Simulation summary

When O3-sodium cobalt oxide (uniaxial [0001] strain of -4.5%) is calculated with PET-MAD-S 1.6 (machine-learned potential), the cell volume per atom is 9 Å³/atom.
We ran PET-OMAD-S+D3(BJ) (machine-learned potential) on KMgScN₂ in P4̄m2, No. 115 and found that its cell volume per atom is 18 Å³/atom.